Calculated properties

ScPtPd2 in P4/mmm by HISS (remark: without LO-TO splitting) => top zone-centre optical mode 208 1/cm
Ta4 Ti3 W2 in P-3m1, on the lattice of Ta4W2Mo3 by HSE06 => density of states within about 0.2 eV of the Fermi energy 1.099 states/eV per atom
Pt4 Ti3 in I4/mmm, -1.6% uniaxial strain along [100] by BEEF-vdW => density of states within about 0.2 eV of the Fermi energy 0.864 states/eV per atom, strain energy per atom 0.781 meV per atom, axial stress under uniaxial loading (tensile positive) -0.823 GPa
Al4 Pt1 Rh3 in Pmmm by PBEsol => computed electronic band gap 0.0 eV